r²SCAN run on tetragonal ScNi2P2 (scandium nickel phosphide) (I4/mmm), neutral antisite Sc on the Ni sublattice, supercell of 25 atoms finished: D(E) averaged from about 0.4 eV below to about 0.4 eV above E_F = 0.377 states/eV per atom
HSE03 run on Sc3Sb2Te, (010)-oriented film, around 12 Å thick, {110} surface in the parent cubic setting, substitutional As on the outermost Sb sites finished: vacuum work function = 3.7 eV
HSE run on Ca3PClIBr (Pmmm) finished: theoretical density = 3.116 g/cm³, mean nearest-neighbor separation = 2.890 Å, cell length a = 5.744 Å, b = 5.995 Å, lattice parameter c = 6.088 Å, average distance d_avg from Br to the 4 nearest atoms = 2.958 Å
HSE run on (010)-oriented monoclinic V-Mo compound V5Mo surface (C2/m), thickness t = 8.5 Å finished: D(E) averaged from about 0.2 eV below to about 0.2 eV above E_F = 0.868 states/eV per atom
GGA-PBEsol run on TeSe2, Po incorporated on the Te sublattice in a sheet, on 1 of 12 sublattice sites finished: CBM depth below vacuum = 3.9 eV
r²SCAN run on (110)-oriented tetragonal Sc-Co-Zn compound Sc3Co2Zn surface (P4/mmm), thickness t = 8.7 Å finished: vacuum work function = 3.8 eV
r²SCAN run on Ti2Mo2Se7Te (Pm) (remark: doubtful: it includes the strain energy of another functional's geometry) finished: formation energy = -0.8 eV atom⁻¹
HSE run on (001)-oriented cubic calcium nitride fluoride surface (Fd-3m), thickness t = 12.3 Å finished: computed direct band gap = 2.128 eV
LDA run on RuCo2Ag (P3m1), (11-20) surface, 7.9 Å film finished: vacuum work function = 4.4 eV
GGA-PBEsol run on Sc3Pd2In3 (P-62m), (10-10) surface, 19.2 Å film finished: surface energy per unit area = 1.6 J/m2
r²SCAN+rVV10 run on trigonal Sr3HfFe2O9 (strontium hafnium iron oxide) (P-3m1), Mn incorporated on the Fe sublattice, on 1 of 6 sublattice sites finished: total magnetic moment per cell = 23 μB
r²SCAN run on V5S4 (I4/m), Ru substituting for V (7-fold site), 10% Ru finished: D(E) averaged from about 0.4 eV below to about 0.4 eV above E_F = 0.618 states/eV per atom
HSE run on tetragonal Ti-Nb compound TiNb7 (I4/mmm) finished: computed E_g = 0.0 eV; vs experimental value: Nb0.875Ti0.125 (alloy, Im-3m): band gap 0 eV (a metal, no gap)
r²SCAN run on tetragonal Y-Zn-Ga compound YZn2Ga2 (P4/nmm), neutral antisite Ga on the Zn sublattice (4-fold site), supercell of 30 atoms finished: mean radial displacement of the defect's first coordination shell (positive outward) = 0.029 Å, largest displacement of a host atom = 0.034 Å
HSE run on (110)-oriented cubic Ti-V-Ru-Sn compound TiVRuSn surface (F-43m), thickness t = 6.7 Å finished: vacuum work function = 4.4 eV
HISS run on (110)-oriented monoclinic Pd-Au-Al compound PdAu3Al surface (C2/m), thickness t = 11.4 Å finished: D(E) averaged from about 0.2 eV below to about 0.2 eV above E_F = 0.234 states/eV per atom
HSE run on CaVGe3 (P63/mmc), (11-20) surface, 12.3 Å film finished: vacuum work function = 4.6 eV
GAM run on rhombohedral Sc6TaO12 (scandium tantalum oxide) (R-3), (10-11) facet, thickness t = 11.8 Å finished: vacuum work function = 6.5 eV
r²SCAN run on tetragonal BaSr2Fe2O6 (barium strontium iron oxide) (I4/mmm), (101) facet, thickness t = 11.3 Å (remark: not the ground state) finished: surface energy per unit area = 0.8 J/m2
HISS+SOC run on orthorhombic BaHfSe3 (barium hafnium selenide) (Cmcm), (010) facet, thickness t = 10.7 Å finished: CBM depth below vacuum = 3.8 eV
r²SCAN run on trigonal HfTiN (hafnium titanium nitride) (P3m1), C incorporated on the N sublattice, on 1 of 9 sublattice sites finished: energy of substitution = 1.9 eV
vdW-DF-C09 run on trigonal VCo2NiSi5 (vanadium cobalt nickel silicide) (P3m1), (11-20) facet, thickness t = 7.5 Å (remark: doubtful: it includes the strain energy of another functional's geometry) finished: surface energy per unit area = 2.4 J/m2
PET-OMAD-S (machine-learned potential) run on tetragonal Zr-Ru-Rh compound Zr4RuRh (P4/mmm) finished: min. optical phonon freq. at Γ (imag. as negative) = 73.81 1/cm
PET-MAD-S 1.6 (machine-learned potential) run on cubic Y-Ga compound YGa3 (Pm-3m), neutral antisite Ga on the Y sublattice, Y-rich limit, 32-atom supercell finished: ΔE_f = 4.1 eV